Calculated properties

r2SCAN+U gives Ca2YWO6 in P2_1/c an electron mass (along b) of 0.75 m_e, an electron mass (along a) of 1.0 m_e and an electron mass (normal to the ab plane) of 6.7 m_e.
r2SCAN+rVV10 predicts that InBr2F in Immm has an electron mass within layers of 0.32 m_e, an electron density of states mass of 0.34 m_e, an effective density of conduction states at 300 K of 5e+18 per cm³, a distance to the next conduction band of 3.83 eV, a hole mass of 2.8 m_e and a hole mass within layers of 2.7 m_e.